Computed values

Formula  Case  Functional  Remark  Result
α-cristobalite SiO2(101) with 4.9 single silanols per nm²  reaction O-H* + Mn(iPr-amd)2 → O-Mn(iPr-amd)* + HiPr-amd (first ligand exchange; iPr-amd = N,N'-diisopropylacetamidinato), 1.63 nm² cell  RPBE//r2SCAN+rVV10  not checked against measurements; a second program differs on some of this step's energies  reaction energy ΔE, separated reactants → separated products 0.07 eV; product-complex energy relative to the separated reactants (products adsorbed, not yet desorbed) 0.79 eV; ΔE_des of the gaseous product -0.72 eV
CH3CH(CH3)NC(CH2)NC(CH2)CH3* → CH3C(CH2)NC(CH2)NC(CH3)CH3* + H* on Al/Cu-terminated η2-CuAl(001) (axes b < c < a)  -  RPBE//rev-vdW-DF2  not checked against measurements  reaction energy with each species adsorbed separately 0.74 eV
amorphous SiOₓ with x = 1.5 (modelled as Si44O66)  reaction Si-O + NH3 → Si-NH2 + H-O of one molecule with one Si-O bond, mean over 3 typical bonds  r2SCAN on r2SCAN+rVV10 geometries  the same calculation in r2SCAN+rVV10 missed its lab check on reaction energies; the glass is a bond-switching model  energy of reaction from the separated gas molecule and glass, negative when energetically favored 1.38 eV
elementary step CH3OH* → CH2OH* + H* on Ru(0001) precovered with 1.9 cyclopentadienyl groups per nm²  1.59 nm² cell  rev-vdW-DF2  not checked against measurements  reaction energy with each species adsorbed separately -0.21 eV
AlH(CH3)2* → Al(CH3)2* + H* on Al/Ir-terminated IrAl(110) with 2.9 preadsorbed PF3 per nm²  1.02 nm² cell  RPBE//rev-vdW-DF2  this method puts whole depositions too far uphill; a bond is so stretched that an adsorbate may be little more than its pieces  reaction energy with each species adsorbed separately -0.22 eV
MgF2(110) surface  ligand transfer F* + GaCl3 → Cl* + GaFCl2, which hands Cl to a top Mg atom (originally bonded to 5 F), 1.58 nm² cell  RPBE//r2SCAN+rVV10  not checked against measurements; the ligand ends on another atom  overall reaction energy, separated reactants to separated products 0.85 eV
reaction Si3H8* → SiH3SiH2SiH2* + H* on Si-terminated Mo3Si(110) precovered with 3.0 CO per nm²  1.35 nm² cell  r2SCAN+rVV10//rev-vdW-DF2  not checked against measurements; it may split as it lands  reaction energy with each species adsorbed separately -0.09 eV
the reaction SiH4* + F* → SiH3* + HF* on Si-terminated tetragonal WSi2(112) precovered with 16.9 F per nm²  1.24 nm² cell  RPBE//rev-vdW-DF2  not checked against measurements; the surface itself rearranges; the layer rearranges into a lower form than its reference; the layer rearranges into a higher form than its reference, and a lower one may exist; the layer has a lower arrangement that the search missed; may include a further rebuilding of the surface  reaction energy with each species adsorbed separately 1.07 eV
Si0.5Ge0.5(100)-(2×1), with one H on each dimer atom  etch step (*Ge)2(*SiH)Ge• + ClF3(g) → (*Ge)2(*SiH)GeF + ClF2(g) (the dangling bond taking F from ClF3), 1.22 nm² cell  HSE06-D3(BJ)//r2SCAN+rVV10  not checked against measurements; one random arrangement of the alloy; other bonds change too  adsorbed product complex energy with respect to the isolated reactants -5.22 eV
AlN(10-10) with every surface Al capped by one NH2 and every surface N by one H  reaction N-AlH2(NMe3)* + NH3 → N-AlH(NH2)(NMe3)* + H2 (co-reactant's ligand exchange; following N-H* + AlH3(NMe3) → N-AlH2(NMe3)* + H2; the grafted Al is bonded to one N and two NH2 of the surface), 0.93 nm² cell  rev-vdW-DF2//r2SCAN+rVV10  not checked against measurements; other bonds change too  overall reaction energy ΔE (isolated reactants → isolated products) -0.66 eV; energy required to desorb the gaseous product 0.08 eV
the reaction CNH* → CN* + H* on Al/Ru-terminated RuAl(110)  -  RPBE//rev-vdW-DF2  not checked against measurements  reaction energy with each species adsorbed separately -0.07 eV
chlorine loss from adsorbed SiClI3 (SiClI3* → SiI3* + Cl*) on the Mo/Si-terminated (110) slab of tetragonal MoSi2  -  RPBE//rev-vdW-DF2  not checked against measurements  reaction energy with each species adsorbed separately -0.58 eV
CH2F2(a) → CHF2(a) + H(a) on the Rh(100) facet  -  optB88-vdW//rev-vdW-DF2  not checked against measurements  reaction energy with each species adsorbed separately -0.25 eV
BBr2(a) → BBr(a) + Br(a) on the W(110) facet  -  optB88-vdW//rev-vdW-DF2  not checked against measurements  reaction energy with each species adsorbed separately -1.17 eV
*AlHF2 → *AlF2 + *H on NiAl(100) (Al-terminated)  -  optB88-vdW//rev-vdW-DF2  this method puts whole depositions too far uphill  reaction energy with each species adsorbed separately 0.04 eV
reaction Ni(tmeda)Cl* → NiCl* + tmeda* on Ni(111)  tmeda: tetramethylethylenediamine  rev-vdW-DF2  this method puts whole depositions too far uphill  reaction energy with each species adsorbed separately 0.78 eV
sixfold-coordinated site on the α-AlF3 (01-12) surface  ligand transfer F* + AlCl(CH3)2 → Cl* + AlF(CH3)2, which hands Cl to a top Al atom (originally bonded to 6 F; already with 1 Cl in place of as many F), 1.92 nm² cell  HSE06-D3(BJ)//r2SCAN+rVV10  not checked against measurements; the ligand ends on another atom  overall reaction energy, separated reactants to separated products 0.10 eV
transformation of surface-bound Hf(NH)F3 into surface-bound Hf(HF)NF2 on the hafnium/nitrogen-terminated (100) face of HfN  -  optB88-vdW//rev-vdW-DF2  this method puts whole depositions too far uphill  reaction energy with each species adsorbed separately 3.04 eV
reaction OH* → H* + O* on Si/Ti-terminated C54-TiSi2(131) (axes a < b < c)  -  RPBE//rev-vdW-DF2  not checked against measurements  reaction energy with each species adsorbed separately -0.41 eV
reaction Ir(Cp)* + H* → Ir* + CpH* on Ir(100)  -  RPBE//rev-vdW-DF2  this method puts whole depositions too far uphill  reaction energy with each species adsorbed separately 1.05 eV
LiF(100)  ligand transfer F* + Hacac → acac* + HF, which hands acac to a top Li atom (originally bonded to 5 F), 1.18 nm² cell  r2SCAN+rVV10  not checked against measurements; other bonds change too; the ligand ends on another atom  overall reaction energy, separated reactants to separated products 1.04 eV
reaction TaCp(CO)3* → Ta(CO)3* + (Cp)* on N-terminated ε-TaN(10-11)  -  rev-vdW-DF2  this method puts whole depositions too far uphill  reaction energy with each species adsorbed separately -0.26 eV
otherwise clean GaAs(110), strained by +3.0% in its plane  reaction CH3* + H* → CH4(g) (recombinative desorption) at two bonded surface atoms (Ga-CH3 and As-H), 1.44 nm² cell  RPBE//r2SCAN+rVV10  not checked against measurements  ΔE_rxn (separated products) -0.60 eV; energy change of reaction up to the adsorbed products -0.48 eV; ΔE_des of the gaseous product -0.12 eV
Al(CH3)2I–Cl bond-breaking step Al(CH3)2ClI* → Al(CH3)2I* + Cl* on Al-terminated D023-ZrAl3(110)  -  r2SCAN+rVV10//rev-vdW-DF2  this method puts whole depositions too far uphill  reaction energy with each species adsorbed separately -0.39 eV
vitreous Nb2O5  reaction Nb-O + H2 → Nb-H + H-O of one molecule with one Nb-O bond, mean over 3 typical bonds  PBE0-D3(BJ) on r2SCAN+rVV10 geometries  the same calculation in r2SCAN+rVV10 missed its lab check on reaction energies; a learned potential made the glass; the search is unsure in glasses with a metal; reducing the cations instead may be far more favourable; at some sites the attacked bond doesn't fully break  energy of reaction from the separated gas molecule and glass, negative when energetically favored 1.07 eV
borophosphosilicate glass with a 3:2:14 molar ratio of boron to phosphorus to silicon (model composition Si28B6P4O75)  reaction P-O + HCl → P-Cl + H-O of one molecule with one P-O bond, at one 1.56 Å bond picked for a low transition state, with the attacked P bonded to 4 O, and the leaving O to 1 P and 1 Si at an angle of 134° to the bond  r2SCAN+rVV10  this method missed its lab check on reaction energies; the glass is a bond-switching model  energy of reaction from the separated gas molecule and glass, negative when energetically favored 0.63 eV
clean amorphous HfO2 surface  etch step *HfBr3 + HBr(g) → *HfBr3-Br + H (on 1 O), where Br is shared with Hf and Hf (HBr splitting its H-Br bond; once the site has reacted with 3 HBr), 1.19 nm² cell  rev-vdW-DF2//r2SCAN+rVV10  not checked against measurements; a surface atom is also pulled from its site; one patch of a glass that a learned potential made; other bonds change too; the product isn't quite the equation's  reaction energy referenced to the separated reactants -1.39 eV
otherwise Cl-covered Ge(001)-2×1  reaction F* + H* → HF(g) (recombinative desorption) at the two atoms of one dimer (Ge-F and Sn-H), 2.56 nm² cell  rev-vdW-DF2//r2SCAN+rVV10  not checked against measurements  ΔE_rxn (separated products) 0.75 eV; energy change of reaction up to the adsorbed products 0.18 eV; ΔE_des of the gaseous product 0.57 eV
the reaction CH3CH2CH2* → CH3CHCH2* + H* on Sc/Si-terminated ScSi(010) (axes c < a < b)  -  RPBE//rev-vdW-DF2  not checked against measurements  reaction energy with each species adsorbed separately 0.60 eV
reaction (Cp)* → cyclo[CCHCHCHCH]* + H* on Si-terminated PtSi(011) (axes b < a < c) precovered with 15.8 Si per nm²  1.58 nm² cell  optB88-vdW//rev-vdW-DF2  not checked against measurements; the surface itself rearranges; the layer rearranges into a higher form than its reference, and a lower one may exist; an adsorbed state may be short-lived; the layer rearranges into a lower form than its reference; the search may have missed a lower arrangement of the layer  reaction energy with each species adsorbed separately -0.39 eV
breakdown of CH3N(C)CH(O)CHN(C)CH3 already adsorbed on cobalt (0001) into CH3N(C)CHCHO* and CH3NC*  -  RPBE//rev-vdW-DF2  not checked against measurements  reaction energy with each species adsorbed separately -0.90 eV
amorphous SiOCN network in which 11% of the atoms are hydrogen (simulation cell Si40O40N18C10H14)  reaction Si-O + H2S → Si-SH + H-O of one molecule with one Si-O bond, mean over 3 typical bonds  r2SCAN+rVV10  this method missed its lab check on reaction energies; the glass is a bond-switching model; at some sites the attacked bond doesn't fully break  energy of reaction from the separated gas molecule and glass, negative when energetically favored 2.05 eV